Simulation summary

attack of HF2⁻(aq) that breaks the Al–O bond of Al(OH)2(H2O)-OSi(OH)3 (a cluster representing aluminum silicate), 3 extra explicit H2O, [etchant] = 1 M, incoming ligand coordinates to the metal first
functional: DLPNO-CCSD(T)/CBS//B3LYP-D4 plus ωB97M-V/SMD solvation
remark: this method missed its lab check; the change with temperature is unreliable; the metal has fewer neighbors than in many solids, so may react far more easily than its film; the metal may hold too few waters; ωB97M-V's barriers on metals are below measured ones; forms with a further bridge, which can be much lower, were left out
decadic logarithm of the Eyring–Polanyi rate per bond in s⁻¹ at 80 °C with etchant at 1 mol dm⁻³: 2.3

wet-etch step in which aqueous OH⁻ cleaves the SiC or SiCO model cluster Si(OH)2F-CH2SiH3 at the Si-C bond, 3 extra explicit H2O, [etchant] = 1 M, associative pathway
functional: LC-ωPBE-D3(BJ)/SMD//B3LYP-D4
remark: this method missed its lab check; the change with temperature is unreliable
decadic logarithm of the Eyring–Polanyi rate per bond in s⁻¹ at 80 °C with etchant at 1 mol dm⁻³: -6.1

the aqueous cleavage of the Hf-N bond of Hf(NH2)3-NHHf(NH2)3 (a cluster model of a nitrogen-rich nitride of Hf) by OH⁻, 3 further explicit waters, etchant at 1 mol/L, hydrolysis
functional: PBE0-D3(BJ)/SMD//B3LYP-D4
remark: this method missed its lab check; the change with temperature is unreliable; the metal has fewer neighbors than in many solids, so may react far more easily than its film; the metal may hold too few waters; ωB97M-V's barriers on metals are below measured ones; forms with a further bridge, which can be much lower, were left out
decadic logarithm of the Eyring–Polanyi rate per bond in s⁻¹ at 80 °C with etchant at 1 mol dm⁻³: 6.0

H3O⁺-mediated Si–O bond hydrolysis in Si(OH)3–OSi(OH)3 (SiO2 cluster model) in aqueous solution, 2 extra explicit H2O, [etchant] = 1 M, associative pathway
functional: PBE0-D3(BJ)/SMD//B3LYP-D4
remark: this method missed its lab check; the change with temperature is unreliable; probably too high, as the hydronium must stay beside the bond
decadic logarithm of the Eyring–Polanyi rate per bond in s⁻¹ at 80 °C with etchant at 1 mol dm⁻³: -1.2
decadic logarithm of the Eyring–Polanyi rate per bond in s⁻¹ at 160 °C with etchant at 1 mol dm⁻³: -0.3

aqueous cleavage of the Si-Sb bond of SiH2(OH)-SbH2 (a cluster model of antimony-doped silicon) by water, direct pathway with no adduct intermediate, in pure water, 3 extra water molecules treated explicitly
functional: LC-ωPBE-D3(BJ)/SMD//B3LYP-D4
remark: this method missed its lab check; the change with temperature is unreliable
log10 k (Eyring, per bond, k in s⁻¹, 80 °C, pure water): 1.9
log10 k (Eyring, per bond, k in s⁻¹, 160 °C, pure water): 2.6

the aqueous cleavage of the Si-O bond of Si(NHSiH3)2(OH)-OSiH3 (a cluster model of silicon oxynitride) by water, 3 further explicit waters, in pure water, associative path
functional: r2SCAN-D4/SMD//B3LYP-D4
remark: this method missed its lab check; the change with temperature is unreliable
log10 k (Eyring, per bond, k in s⁻¹, 80 °C, pure water): 0.4
log10 k (Eyring, per bond, k in s⁻¹, 160 °C, pure water): 0.8

Si–Si bond rupture in aqueous medium with HF2⁻ as the etching species (silicon represented by the cluster SiH(SiH3)(OH)–SiH3), 3 extra explicit H2O, [etchant] = 1 M, associative pathway
functional: LC-ωPBE-D3(BJ)/SMD//B3LYP-D4
remark: this method missed its lab check; the change with temperature is unreliable
decadic logarithm of the Eyring–Polanyi rate per bond in s⁻¹ at 80 °C with etchant at 1 mol dm⁻³: -0.7

aqueous oxidation of the Si-Si bond of SiH(OSiH3)(SiH3)-SiH3 (a cluster model of silicon's native oxide) by H2O2, 1 M etchant, +3 explicit H2O, multi-step oxidation
functional: LC-ωPBE-D3(BJ)/SMD//B3LYP-D4
remark: this method missed its lab check; the change with temperature is unreliable
decadic logarithm of the Eyring–Polanyi rate per bond in s⁻¹ at 80 °C with etchant at 1 mol dm⁻³: -4.2

F⁻ attack on SiH(SiH3)2–H (molecular model of silicon) in water with rupture of the Si–H bond, 3 extra explicit H2O, [etchant] = 1 M, associative pathway
functional: LC-ωPBE-D3(BJ)/SMD//B3LYP-D4
remark: this method missed its lab check; the change with temperature is unreliable
decadic logarithm of the Eyring–Polanyi rate per bond in s⁻¹ at 80 °C with etchant at 1 mol dm⁻³: -6.6

Si–N bond cleavage in Si(NH2)3-N(CH3)SiH3 (a cluster model of SiCN) by H3PO4 in aqueous solution, 3 extra explicit H2O, [etchant] = 1 M, associative pathway
functional: PBE0-D3(BJ)/SMD//B3LYP-D4
remark: this method missed its lab check; the change with temperature is unreliable; probably overstates the barrier, as another protonated group would leave first; ωB97M-V's Si-N barriers are far below those from measured etch rates
decadic logarithm of the Eyring–Polanyi rate per bond in s⁻¹ at 80 °C with etchant at 1 mol dm⁻³: 6.4
decadic logarithm of the Eyring–Polanyi rate per bond in s⁻¹ at 160 °C with etchant at 1 mol dm⁻³: 7.5

Si–Cl bond cleavage by F⁻ in Si(SiH3)3–Cl (a cluster model of halogen-etched silicon) in aqueous solution, no further explicit waters, etchant at 1 mol/L, direct path with no adduct
functional: DLPNO-CCSD(T)/CBS//B3LYP-D4 plus ωB97M-V/SMD solvation
remark: this method missed its lab check; the change with temperature is unreliable; rough, as its top isn't a saddle; with so few waters the separated reactants lie too high, so the etchant seems too reactive
decadic logarithm of the Eyring–Polanyi rate per bond in s⁻¹ at 80 °C with etchant at 1 mol dm⁻³: 8.9

Nb–O bond cleavage in NbO(OH)2-ONbO(OH)2 (a cluster model of Nb2O5) by HF2⁻ in aqueous solution, 3 extra explicit H2O, [etchant] = 1 M, incoming ligand coordinates to the metal first
functional: LC-ωPBE-D3(BJ)/SMD//B3LYP-D4
remark: this method missed its lab check; the change with temperature is unreliable; the metal has fewer neighbors than in many solids, so may react far more easily than its film; the metal may hold too few waters; ωB97M-V's barriers on metals are below measured ones; forms with a further bridge, which can be much lower, were left out
decadic logarithm of the Eyring–Polanyi rate per bond in s⁻¹ at 80 °C with etchant at 1 mol dm⁻³: 6.4